First-principles data

compound  symmetry  theory  bulk modulus B [GPa]
tetragonal HfZrPtAu  P4mm  HSE  153
BeZn7Te8  Amm2  GGA-PBEsol  51
monoclinic Nb2NiSi2  C2/m  r²SCAN  215
trigonal Ca2MgIn6  P-3m1  GGA-PBEsol  44
RhAu2Zn3  P4/mmm  PET-OMat-S (machine-learned potential)  122
tetragonal Co2AgCu  I4/mmm  MACE-MPA-0 (machine-learned potential)  146
monoclinic LaZrTe3  C2/m  GGA-PBEsol  50
orthorhombic Pb3CdSeTe3  Amm2  GGA-PBEsol  42
Ti4CrPd3  P4/mmm  r²SCAN  166
tetragonal BeCdSe2  I-42d  PET-OMat-S (machine-learned potential)  58
monoclinic Cs2CaZn2S4  C2/m  r²SCAN  32
monoclinic W2Ni3IrCo2  Pm  MACE-MPA-0 (machine-learned potential)  275
tetragonal LaRh4Ge2  P42/mnm  GGA-PBEsol  182
orthorhombic MgPdAu6  Fmmm  PET-OMAD-S (machine-learned potential)  152
tetragonal Au8In  I4/mmm  r²SCAN  143
tetragonal VW8  I4/mmm  PET-OMat-S (machine-learned potential)  283